Within OFR2, trigonal Al3BAs3Sb (#156) is found to have a volume per atom of 22.0 Å³/atom.
hexagonal ZnNaP (#194) was studied in DFT (PBEsol), where its enthalpy of formation equals -0.41 eV/atom.
Within DFT (r2SCAN), rhombohedral PbAu5 (#155) (remark: without LO-TO splitting) is found to have a highest Γ-point phonon frequency of 121 cm⁻¹.
tetragonal HgCd2BeTe4 (#121) was studied in DFT-LDA, where its volume per atom equals 29.8 Å³/atom.
Within PET-OMAD-S (machine-learned potential), tetragonal SnGeO4 (#119) ((001) plane strained biaxially by -1%) is found to have a strain energy of 1.844 meV per atom and a half-trace of the in-plane stress tensor (compression negative) of -2.450 GPa.
orthorhombic Ir2CaB2 (#70) (in the unit cell of SrIr2B2) was studied in DFT (r2SCAN), where its average nearest-neighbor distance ⟨dNN⟩ equals 2.289 angstrom and its mean distance between the calcium site and the 24 closest atoms equals 3.401 angstrom.
Within DFT-LDA, NbSe (P63/mmc) is found to have a volume per atom of 17.0 Å³/atom.
monoclinic TlCsSe (#12) was studied in AM05, where its volume per atom equals 41.8 Å³/atom.
tetragonal PrSeF (#129) was studied in DFT (PBEsol), where its Hill-averaged shear modulus GH equals 44.21 GPa, its Young's modulus (Voigt–Reuss–Hill average) equals 113.6 GPa, its elastic stiffness coefficient c11 equals 140.0 GPa, its elastic stiffness coefficient c12 equals 59.30 GPa, its elastic stiffness coefficient c13 equals 67.12 GPa and its elastic stiffness coefficient c33 equals 124.0 GPa.
Within DFT (r2SCAN), tetragonal Ni5GeSn (#123) is found to have an ab-plane electron-phonon resistivity at 300 K of 25.62 μΩ·cm, a 300 K lattice-scattering resistivity along c of 20.51 μΩ·cm, an electron-phonon coupling parameter of 0.167 and an electron mean free path λ (300 K) of 9.312 nm.
monoclinic Sn2PbCdTe4 (#10) was studied in DFT (PBEsol), where its Hill-averaged shear modulus GH equals 21.73 GPa, its Young's modulus (Voigt–Reuss–Hill average) equals 56.63 GPa, its Poisson's ratio νH in the Hill approximation equals 0.303, its longitudinal acoustic velocity (polycrystalline average) equals 3.259 km s⁻¹, its polycrystalline shear wave velocity equals 1.733 km s⁻¹ and its elastic-constant Debye temperature TD equals 184.3 K.
C40 CrSi2 (#180) ((0001) plane strained biaxially by -1%) was studied in DFT (PBEsol), where its lowest optical phonon frequency at Γ (imaginary shown as negative) equals 207.3 cm⁻¹.
triclinic Sn2S3Se (#2) ((100) plane strained biaxially by +0.8%) was studied in CHGNet 0.3.0+D3(BJ) (machine-learned potential), where its strain energy equals 0.562 meV per atom and its half-trace of the in-plane stress tensor (compression negative) equals 0.499 GPa.
rhombohedral AlInN2 (#166) (external pressure of 12 GPa) was studied in PBEsol+D3(BJ), where its volume per atom equals 9.7 Å³/atom.
tetragonal HgBa2P2 (#139) was studied in PET-OMat-S (machine-learned potential), where its lowest optical phonon frequency at Γ (imaginary shown as negative) equals 39.77 cm⁻¹.
hexagonal Al6ZrY2 (#191) (in the unit cell of Sc2ZrAl6) was studied in hybrid DFT (HSE06), where its density of states N(E) averaged over approximately EF ± 0.2 eV equals 0.253 states/eV per atom.